We ran transition-state theory on optB88-vdW//r2SCAN+rVV10 on bis(ethylcyclopentadienyl)ruthenium adsorbed on a full inhibitor layer of ethanethiol (bound by EtSH → C2H5S* + ½ H2; 6.3 per nm²), less one molecule per cell, on Ru(0001) (clean surface) (1.57 nm² surface unit cell, gas-phase pressure of 10 Pa) (remark: not checked against measurements; with estimated vibrations) and found that its log10 of the equilibrium fractional coverage of the molecular (non-dissociated) precursor state at 250 °C, ignoring its reactions is -7.7.

When a W-for-Hf substitution (W_Hf) in Hf1 O2 (Pca2_1) (lowest-energy structure taken separately for each charge) is calculated with hybrid DFT (HSE06) (remark: not checked against measurements), the donor level (0/+) above Ev is 3.43 eV, the rate of change with pressure of ET − EV for the (+1/0) level is 12 meV/GPa and the pressure coefficient of EC − ε(+1/0) is -3 meV/GPa.